Compound	Space group	Theory	Remark	Magnetic moment [μB per atom]
CaMg2Ge2	I4/mmm	DFT (r2SCAN)	-	0.00
Sc₄O₄(OH)₃F	Cm	DFT (r2SCAN)	-	0.00
Cr₄NbN₅	P6̄m2	DFT (r2SCAN)	-	0.00
Cs₂PbSe₂	Ibam	r²SCAN+rVV10	-	0.00
KBeNbO4	Pna21	DFT (r2SCAN)	-	0.00
ZnGa₂AsP₂H₃Se	Cmc2₁	hybrid DFT (HSE06)	-	0.00
RbGaO2	Cmce	DFT (r2SCAN)	-	0.00
CaOs2Al2B	P4/mmm	r²SCAN+rVV10	-	0.00
Na₂Li₂Au	P4/nmm	DFT (r2SCAN)	-	0.00
Pt₄B₃	P3̄m1	DFT (r2SCAN)	-	0.00
alpha-SnO	P4/nmm	HSE06+D3	-	0.00
ScF2	P-3m1	r²SCAN+rVV10	the magnetic order is undecided	0.00
scheelite-type silver pertechnetate	I4₁/a	DFT (r2SCAN)	-	0.00
rock salt magnesium selenide	Fm3̄m	hybrid DFT (HSE06)	-	0.00
NaAuGa	Imm2	DFT (r2SCAN)	-	0.00
strontium hexaborate	Cc	r²SCAN+rVV10	-	0.00
YSbI₆	P312	PBE+D3	-	0.00
Hf₄SbTe₃	P6̄m2	rev-vdW-DF2	-	0.00
Mg₂HgTe₃	I4̄m2	r²SCAN+rVV10	-	0.00
ScAu2Zn	Fm-3m	DFT (r2SCAN)	-	0.00
CaHAsO₄	P1	DFT (r2SCAN)	-	0.00
thorium dicarbide	P4₂/mmc	DFT (r2SCAN)	-	0.00
K₂MgRuH₆	Fm3̄m	rev-vdW-DF2	-	0.00
NaGaI₃Cl	P2₁/c	DFT-PBEsol	-	0.00